Calculated properties

According to PBE, an Ag_Mo center (14-fold site) in Ta3WMo2 (Amm2) (x_Ag = 12.5%) has a near-Fermi-level density of states (DOS, window half-width ≈ 0.4 eV) of 0.762 states/eV per atom. According to LDA, a (10-10)-oriented surface of wurtzite cadmium(II) sulfide (P6_3mc) (thickness t = 14.6 Å) has an electron affinity (EA) of 4.6 eV. As measured, CdS (P63mc) has an electron affinity of 4.5 eV (n-type). At the PBE level, Zr substituting for Y in YAl2 (Fd-3m) (1 in 8) shows an energy of substitution of 0.2 eV. According to HSEsol, a two-dimensional structure of SnSSe (P6_3mc) (1 layer thick) (remark: doubtful) has a VBM depth below vacuum of 6.9 eV. According to PBEsol, a (001)-oriented surface of AuCu2Sn (Cmcm) (thickness t = 8.8 Å) has a near-Fermi-level density of states (DOS, window half-width ≈ 0.2 eV) of 0.313 states/eV per atom. At the r²SCAN+rVV10 level, a Vac_Se^{0} center (site 2 of 3) in zirconium triselenide (P2_1/m) (periodic cell with 32 atoms) shows a near-Fermi-level density of states (DOS, window half-width ≈ 0.4 eV) of 0.072 states/eV per atom. According to HSE06@PBE, an O_i^{0} center in CaCl2-type silicon dioxide ((100)-oriented, in-plane biaxial strain of +0.8%, supercell size 24 atoms) has a computed maximum gap around the Fermi energy of 7.375 eV and a computed E_gap (HOMO-LUMO) of 7.375 eV. Measurements on undoped SiO2 (amorphous) find a band gap of 9.1 eV. According to LAK, a (010)-oriented surface of LiBeBO3 (P-1) (thickness t = 11.9 Å) has a VBM depth below vacuum of 6.5 eV. According to PBEsol, AgAuCuSn (P3m1) has a ΔHf of 0.1 eV per atom. At the PBEsol level, the (11-20) surface of YScInN3 (P3m1) (10.1 Å film) (remark: doubtful: it includes the strain energy of another functional's geometry) shows a surface energy of 2.1 J/m^2. At the BLYP level, a Hg_Ag center in CaAgPO4 (Cmcm) (substituted fraction x = 1/4) (remark: doubtful) shows a total spin magnetic moment of the cell of 0.132 Bohr magnetons and a largest atomic spin magnetic moment of 0.061 Bohr magnetons. According to PBE+D3(BJ), Cd6SnSb (P4/mmm) has a ΔHf of 0.1 eV per atom.